First-principles data

NiCrO4·H2O [C2/c, monoclinic] by r2SCAN+U => net magnetization 0.00 μ_B/atom
Tb2PdO4 [Cmce] by r2SCAN (remark: 4f moments left out) => net magnetization 0.00 μ_B/atom
orthorhombic SrNi2P2 by r2SCAN => net magnetization 0.00 μ_B/atom
CuCd2GaSe4 [I-42m, tetragonal] by r2SCAN => net magnetization 0.00 μ_B/atom
monoclinic ZnWO4 by r2SCAN+rVV10 => net magnetization 0.00 μ_B/atom
Na2Bi4O7 [P-1] by r2SCAN+rVV10 => net magnetization 0.00 μ_B/atom
YPtGe [Pnma] by r2SCAN => net magnetization 0.00 μ_B/atom
ZrAu3 [Pmmn, orthorhombic] by r2SCAN => net magnetization 0.00 μ_B/atom
PrAuIn [P-62m, hexagonal] by r2SCAN (remark: 4f moments left out) => net magnetization 0.00 μ_B/atom
Sn5S6 [C2/m] by r2SCAN+rVV10 => net magnetization 0.00 μ_B/atom
BaAu3Bi3 [Pmmn, orthorhombic] by PBEsol => net magnetization 0.00 μ_B/atom
trirutile-type Li2MoF6 by r2SCAN (remark: the magnetic order is undecided) => net magnetization 0.22 μ_B/atom